First-principles data

elpasolite (K$_{2}$NaAlF$_{6}$), neutral K-site vacancy, 40-atom supercell, elemental reference states / PBE+D3 (remark: doubtful: it includes the strain energy of another functional's geometry) / defect formation enthalpy ΔH$_{f}$: 6.9 eV
iron cobalt boride (FeCoB$_{2}$) (Pmn2$_{1}$, #31), neutral B-site vacancy (site 1 of 2), 32-atom supercell, elemental reference states / PET-OMat-S (machine-learned potential) / defect formation enthalpy ΔH$_{f}$: 1.1 eV
gallium aluminum antimonide (Ga$_{2}$AlSb$_{3}$) (P3m1, #156), neutral Ga-site vacancy (site 1 of 2), 24-atom supercell, elemental reference states / PBE (remark: doubtful) / defect formation enthalpy ΔH$_{f}$: 2.0 eV
GaAl5P6 (Cm), neutral P vacancy (site 5 of 6), 36-atom cell, from the pure elements / PBEsol (remark: doubtful: it includes the strain energy of another functional's geometry) / defect formation enthalpy ΔH$_{f}$: 4.0 eV
beta-Ge$_{3}$N$_{4}$ (P6$_{3}$/m, #176), neutral interstitial N, Ge-rich case, periodic cell with 28 atoms / TPSS (remark: doubtful: it includes the strain energy of another functional's geometry) / defect formation enthalpy ΔH$_{f}$: 4.4 eV
jacutingaite Pt$_{2}$HgSe$_{3}$, neutral Pt-site vacancy (6-fold site), 36-atom supercell, elemental reference states / MACE-MPA-0 (machine-learned potential) / defect formation enthalpy ΔH$_{f}$: 1.1 eV
tantalum oxide (Ta$_{2}$O$_{5}$) (Cmmm, #65), neutral O-site vacancy (site 3 of 3), Ta-rich case, periodic cell with 28 atoms / PBE / defect formation enthalpy ΔH$_{f}$: 2.3 eV
barium zirconium oxide (BaZrO$_{3}$) (I4/mcm, #140), neutral Zr-site vacancy, 30-atom supercell, elemental reference states / MACE-MPA-0 (machine-learned potential) / defect formation enthalpy ΔH$_{f}$: 15.5 eV
Si (Ia-3, #206), neutral vacancy, 32-atom supercell, elemental reference states / SCC-DFTB (tight binding) / defect formation enthalpy ΔH$_{f}$: 2.3 eV; vs measured: Si (Fd-3m): vacancy formation energy 3.6 eV (EPR)
Sn$_{2}$Mo$_{2}$SSe$_{7}$ (P3m1, #156), neutral Se-site vacancy (site 2 of 7), 36-atom supercell, elemental reference states / vdW-DF-C09 (remark: doubtful: it includes the strain energy of another functional's geometry) / defect formation enthalpy ΔH$_{f}$: 2.8 eV
BaI2 (P31m), neutral Ba vacancy (site 2 of 2), 27-atom cell, Ba-rich / PBEsol (remark: doubtful: it includes the strain energy of another functional's geometry) / defect formation enthalpy ΔH$_{f}$: 6.7 eV
magnesium manganese boride (Mg$_{2}$MnB$_{6}$) (C2/m, #12), neutral H in an interstitial position, 27-atom supercell, elemental reference states / LDA (remark: doubtful: it includes the strain energy of another functional's geometry) / defect formation enthalpy ΔH$_{f}$: 0.7 eV
ordered W$_{0.25}$Mo$_{0.75}$Te$_{2}$ (Imm2, #44), neutral Mo-site vacancy (site 1 of 2), 24-atom supercell, elemental reference states / r2SCAN+rVV10 (remark: doubtful: it includes the strain energy of another functional's geometry) / defect formation enthalpy ΔH$_{f}$: 3.5 eV
thallium bismuth sulfide (TlBiS$_{2}$) (R-3m, #166), neutral S-site vacancy, 28-atom supercell, elemental reference states / WC (remark: doubtful: it includes the strain energy of another functional's geometry) / defect formation enthalpy ΔH$_{f}$: 1.9 eV
barium strontium niobium oxide (BaSrNb$_{2}$O$_{6}$) (P4/mmm, #123), neutral Nb-site vacancy, 30-atom supercell, elemental reference states / PBEsol (remark: doubtful: it includes the strain energy of another functional's geometry) / defect formation enthalpy ΔH$_{f}$: 3.2 eV
ordered CdS$_{0.75}$Se$_{0.25}$ (P-43m, #215), neutral S-on-Se antisite, 32-atom supercell, elemental reference states / LAK (remark: doubtful: it includes the strain energy of another functional's geometry) / defect formation enthalpy ΔH$_{f}$: -0.3 eV
GeBiSb$_{3}$Te$_{7}$ (P3m1, #156), neutral Sb-site vacancy (site 3 of 3), 36-atom supercell, elemental reference states / r2SCAN+rVV10 / defect formation enthalpy ΔH$_{f}$: 1.5 eV
ordered Ga$_{0.5}$Al$_{0.5}$P (P3m1, #156), neutral Ga-site vacancy (site 2 of 3), 36-atom supercell, elemental reference states / r2SCAN (remark: doubtful: it includes the strain energy of another functional's geometry) / defect formation enthalpy ΔH$_{f}$: 4.8 eV
yttrium indium scandium nitride (YInSc$_{4}$N$_{6}$) (Cmmm, #65), neutral N-site vacancy (site 1 of 4), 24-atom supercell, elemental reference states / PBEsol (remark: doubtful: it includes the strain energy of another functional's geometry) / defect formation enthalpy ΔH$_{f}$: 1.9 eV
As$_{2}$Si$_{3}$O$_{9}$ (P6$_{3}$/m, #176), neutral As-site vacancy, 28-atom supercell, elemental reference states / LDA (remark: doubtful: it includes the strain energy of another functional's geometry) / defect formation enthalpy ΔH$_{f}$: 8.4 eV
wurtzite MgO (P63mc), neutral O interstitial, 36-atom cell, Mg-rich / PBEsol+D3 (remark: doubtful: it includes the strain energy of another functional's geometry) / defect formation enthalpy ΔH$_{f}$: 6.7 eV
ordered Ta$_{0.5}$Nb$_{0.5}$C (R-3m, #166), neutral H in an interstitial position, 28-atom supercell, elemental reference states / rVV10 (remark: doubtful: it includes the strain energy of another functional's geometry) / defect formation enthalpy ΔH$_{f}$: 2.0 eV
HfTa2NbC4 (P2/m), neutral C vacancy (next to 1 Hf, 2 Nb and 3 Ta), 32-atom cell, from the pure elements / r2SCAN (remark: doubtful: it includes the strain energy of another functional's geometry) / defect formation enthalpy ΔH$_{f}$: 0.6 eV
tantalum molybdenum nitride (TaMoN$_{2}$) (P-3m1, #164), neutral C in an interstitial position, 36-atom supercell, elemental reference states / PBEsol / defect formation enthalpy ΔH$_{f}$: 6.2 eV